[B2GP-PLYP-D3(BJ)//ωB97X-D3(BJ)] gas-phase ion-pair formation e⁻ + SnMe2Br → SnMe2⁺ + Br⁻ + e⁻ (remark: not checked against measurements): thermochemical threshold energy at 0 K = 6.87 eV
[ωB97M-V//ωB97X-D3(BJ)] gas-phase dissociative ionization e⁻ + Rh(Me-amd)(C2H4)2 → Rh(Me-amd)(C2H4) + C2H4⁺ + 2 e⁻, Me-amd: N,N'-dimethylacetamidinato (remark: not checked against measurements): thermochemical threshold energy at 0 K = 11.71 eV